DFT (r2SCAN) gives Se substituting for Te in ScSbTe (space group I4/mmm) (1 in 10) an energy of substitution of -0.49 eV.

PET-OMat-S (machine-learned potential) predicts that P substituting for Sb in Zr5TaSb2 (space group C2/c) (1 in 8) has an energy of substitution of -0.56 eV.

DFT (LDA) predicts that a Pb substitutional on Tl in thallium monochloride (space group Fm-3m) (1 in 16) has an energy of substitution of 1.13 eV.

DFT (r2SCAN) predicts that a Ca substitutional on Y in Y-Zn-Ga compound YZnGa2 (space group P4/mmm) (1 in 8) has an energy of substitution of 1.16 eV.